compound	system	theory	remark	site-to-site standard deviation of the formation energy in charge state +1 [eV]
single F-for-O substitution in a low-density model of amorphous InGaZnO4 at 5.24 g/cm³	Fermi level at the conduction band minimum, against ½F2 and ½O2	r²SCAN	a learned potential made the glass; not checked against measurements	0.29